DFT results

1. D03 Ta3W, dilute solid solution of phosphorus: DFT (r2SCAN) (remark: it replaces Ta; with a chemical potential of -0.01 eV for the replaced atom) solution energy relative to the elemental solute -0.59 eV
2. CuP10 (100) (P-1), terminated by 4 P over 3 P, from the bulk band edges: hybrid DFT (HSE06) E_vac − E_VBM 5.40 eV
3. MgTaCoIr (110) (F-43m), terminated by MgTaCoIr over MgTaCoIr: DFT (r2SCAN) surface energy 2.27 J m-2
4. polar orthorhombic hafnia, Fe_i diffusion, q=+3, unpaired electrons: 1: RPA+ on HSE06's orbitals (remark: If the spin changes on the way, to 5 unpaired electrons, the barrier in r2SCAN could be as low as 2.20 eV; If the spin changes on the way, to 5 unpaired electrons, the barrier in HSE06 could be as low as 2.04 eV; If the spin changes on the way, to 3 unpaired electrons, the barrier in r2SCAN in the smaller cell could be as low as 2.30 eV; this method missed its lab check) activation energy for migration along [0 0 1] 3.38 eV
5. Na3CoO3 (001) (P-1), terminated by Na over O: r2SCAN+U filled surface-state level above Ev 0.17 eV, isotropic surface stress f (tensile positive) 0.7 N/m
6. ZnAu2F8 (P2_1/c), Au_i: DD-RSH-CAM transition level ε(2+/+) measured from the VBM 2.79 eV, transition level ε(2+/+) measured down from the CBM 4.33 eV, transition level ε(+/-) measured from the VBM 5.17 eV, transition level ε(+/-) measured down from the CBM 1.95 eV
7. TbIrGe2 (001) (Immm), terminated by half a layer of Tb over 2 Ge: DFT (r2SCAN) isotropic surface stress f (tensile positive) -0.8 N/m
8. orthorhombic BeSiN2 (Pna21), O on N's site, site 4a at 0.08 0.13 0.38: r2SCAN with HSE06 band edges ZPL energy for hole capture by the -1 charge state 4.89 eV, relaxation energy for hole capture in charge state -1 1.86 eV, average phonon energy ⟨ħω⟩ for hole trapping at a defect of charge -1 74 meV, Huang–Rhys factor S (lower bound, hole capture, q = -1) 25.1, crossing-point barrier for nonradiative multiphonon hole capture by the center in charge state -1 1.24 eV, photoluminescence peak energy for radiative recombination of a valence-band hole with the defect in charge state -1 3.03 eV